r²SCAN+rVV10 predicts that Pb2TlBr4Cl3 (100) in #12 has a VBM depth below vacuum of 7.60 eV.
DFT (r2SCAN) predicts that the (10-10) surface of La3CuGeS7 in P63 has a VBM depth below vacuum of 5.65 eV.
optB86b-vdW gives 1T-GeI2 (0001) a VBM depth below vacuum of 5.96 eV.
r²SCAN+rVV10 predicts that IrPtCl8 (001) in #12 has a VBM depth below vacuum of 6.92 eV.
r²SCAN+rVV10 predicts that the (010) surface of Rb2SnO2 in P21/c has a VBM depth below vacuum of 3.49 eV.
DFT (r2SCAN) predicts that AcSi2P2N7 (010) in #31 has a VBM depth below vacuum of 5.00 eV.
r²SCAN+rVV10 predicts that HfPbO4 (100) in #65 has a VBM depth below vacuum of 7.55 eV.
r²SCAN+rVV10 predicts that the (0001) surface of Li2PtCl6 in P-31m has a VBM depth below vacuum of 7.84 eV.
DFT (r2SCAN) predicts that ReLiN2 (0001) in #194 has a VBM depth below vacuum of 1.99 eV.
r²SCAN+rVV10 gives TaOI2 (100) in #12 a VBM depth below vacuum of 5.26 eV.
r²SCAN+D4 predicts that the (001) surface of YCl3 in C2/m has a VBM depth below vacuum of 8.59 eV.
r²SCAN+rVV10 predicts that InAcTe2 (111) in #225 has a VBM depth below vacuum of 4.62 eV.